{"compound": "Si-C bond scission of SiF3-CH2NH2 by water in aqueous solution (cluster model of an as-made or plasma-exposed low-k film)", "system": "pure water, 3 explicit water molecules added, via the associative pathway", "method": "LC-ωPBE-D3(BJ)/SMD//B3LYP-D4", "remark": "this method missed its lab check; the change with temperature is unreliable", "log10 k (Eyring, per bond, k in s⁻¹, 80 °C, pure water)": -7.6, "log10 k (Eyring, per bond, k in s⁻¹, 160 °C, pure water)": -4.0}
{"compound": "cleavage of the Si–N bond in the silicon nitride model cluster Si(NH2)F2-N(SiH3)2 by aqueous OH⁻ in the presence of N(CH3)4⁺", "system": "extra explicit H2O: 3, etchant: 1 mol/L, preassociated, mechanism: associative", "method": "LC-ωPBE-D3(BJ)/SMD//B3LYP-D4", "remark": "this method missed its lab check; the change with temperature is unreliable; ωB97M-V's Si-N barriers are far below those from measured etch rates", "log10 of the Eyring rate constant per bond (s⁻¹) at 80 °C and 1 M preassociated etchant": 3.2}